Computed values

| crystal | symmetry | functional | undoped electrical conductivity over relaxation time at 900 K [×10¹⁸ per Ω m s] |
|---|---|---|---|
| MoS2 | P-6m2 | r²SCAN+SOC | 0.0033 |